Simulation summary

r2SCAN + spin-orbit coupling run on cubic BaSrMgWO6 (#216) finished: valence-band spin-splitting energy = 0.00 meV, conduction-band spin splitting Δc = 0.00 meV
r2SCAN + spin-orbit coupling run on tetragonal K7O2Cl3 (#139) finished: valence-band spin-splitting energy = 0.00 meV, α (VB spin splitting) = 0.00 eV Å, conduction-band spin splitting Δc = 0.00 meV, linear spin-splitting coefficient of the conduction band = 0.00 eV Å